Calculated properties

a-Ti0.35Zr0.06Te0.59O2 / DFT (r2SCAN) (remark: a learned potential made the glass) / static dielectric constant ε0: 22.2
a-Hf0.73Al0.27O1.865 / r2SCAN with HSE06's shift (remark: a learned potential made the glass) / calculated Tauc gap energy ET: 5.56 eV / refractive index at 633 nm: 2.003